DFT results

[PET-OMAD-S (machine-learned potential)] BVO4 [I4_1/amd] (remark: without LO-TO splitting): highest zone-center phonon frequency = 1010 cm⁻¹
[r2SCAN meta-GGA] MoRuIrO6 [P3m1], +0.5% biaxial strain in the (0001) plane: strain normal to the (0001) plane = -0.381 %
[HISS+SOC] Cu5Au [P-62m]: density of states within about 0.2 eV of the Fermi level = 0.229 states/eV per atom
[PET-OMat-S (machine-learned potential)] chalcopyrite AlAgS2 [I-42d], +2.4% equibiaxial strain in (110): energy relative to the unstrained cell = 7.713 meV/atom, mean in-plane stress, positive in tension = 2.387 GPa